First-principles data

At the r2SCAN level, ThCoP in #194 shows a density of 9.90 g/cm³, an energy above competing phases of 53 meV/atom, a cohesive energy of 5.79 eV/atom and a states at Fermi level of 0.73 per eV per atom.